Calculated properties

The Va_Zn-Ag_Zn associate in zincite (ZnO) (μ_tot(q = 0) = 1 μB, μ_tot(q = -1) = 0 μB) was studied in HISS (remark: a lower electronic state was found; such values missed their lab check), where its emission FWHM at 0 K for electron capture in charge state 0 equals 0.49 eV.

Within HISS, the Va_O-S_O associate in beta-Ga₂O₃ in C2/m (O sites: CN = 3 to Ga, d_avg = 1.91 Å, and CN = 3 to Ga, d_avg = 1.91 Å, M = 1 μB (q = +1), 0 μB (q = 0), metastable at q = 0) (remark: one charge is never the lowest (negative U); one vibration describes it poorly; the host also self-traps holes; such values missed their lab check) is found to have a luminescence band width at 0 K for capture of a hole by the defect with charge 0 of 0.51 eV.